Computed values

Y8MgCd3Se16 (P-4m2), (110) surface; r2SCAN+rVV10; surface energy per unit area: 0.64 J m-2
Co2MnN3 (R3m); DFT (r2SCAN); bulk modulus B_0: 237 GPa
Ta2RuO6 (P42/mnm, no. 136); DFT (r2SCAN); calculated density: 8.95 g/cc; cohesive energy per atom: 6.85 eV atom⁻¹
CuSi2O5H (P-1, no. 2); r2SCAN+U+rVV10; atomic volume: 12.2 Å³ per atom
AlTlO2 (Pna21, no. 33); DFT (r2SCAN); calculated density: 7.24 g/cc; E_hull (compound itself excluded from the hull): -10 meV atom⁻¹; cohesive energy per atom: 5.17 eV atom⁻¹
Be7HgTe8 (P-42m, no. 111); r2SCAN, for one domain at 0 K; unsigned longitudinal piezoelectric modulus d in the c direction: 0.0 pC/N
WTaO5 (C2/c, no. 15); r2SCAN+U; theoretical smallest direct band-gap energy E_g,dir: 1.87 eV
Ca9As2S6 (P-31m), (2-1-12) surface; DFT (r2SCAN); surface energy per unit area: 0.48 J m-2